First-principles data

RbBrF in I4/mmm (on the lattice of RbClF) was studied in PBEsol, where its orientationally averaged effective hole mass (harmonic average) equals 1.988 m_0.